* gas-phase reaction In(NMe2)3 + H2S → In(NMe2)2(SH) + HNMe2: PBE0-D3(BJ)//ωB97M-V (remark: not checked against measurements; the reactants first form a complex; the barrier from the reactants' complex may be much higher) enthalpy of activation at 298 K (one step, relative to separated reactants) -42.4 kJ mol⁻¹
* gas-phase reaction Ir(Me-amd)(C2H4)2 + NH3 → Ir(NH2)(C2H4)2 + HMe-amd, Me-amd: N,N'-dimethylacetamidinato: ωB97M-V//PBE0-D3(BJ) (remark: not checked against measurements; the saddle lies below the separated products; the reactants first form a complex; the barrier from the reactants' complex may be much higher) enthalpy of activation at 298 K (one step, relative to separated reactants) -7.7 kJ mol⁻¹, one-step free-energy barrier at T = 298 K and p = 1 bar, measured from the isolated reactants 47 kJ mol⁻¹, one-step free-energy barrier at T = 500 K and p = 1 bar, measured from the isolated reactants 82 kJ mol⁻¹, one-step free-energy barrier at T = 700 K and p = 1 bar, measured from the isolated reactants 116 kJ mol⁻¹
* the gas-phase reaction MoOCl4 + SiH(OSiH3)3 → MoH(O)Cl3 + SiCl(OSiH3)3, second reactant: a molecular model of a hydride; surface modeled: silica: r2SCAN-D4//ωB97X-D3(BJ) (remark: not checked against measurements; part of the path wasn't followed, so the barrier may be higher) activation enthalpy at 298 K relative to the separated reactants on the singlet surface 60.2 kJ mol⁻¹
* exchange reaction ZnCl2(g) + SiH2Cl2(g) → ZnHCl(g) + SiHCl3(g): PBE0-D3(BJ)//ωB97X-D3(BJ) (remark: not checked against measurements) activation enthalpy at 298 K relative to the separated reactants on the singlet surface 72.8 kJ mol⁻¹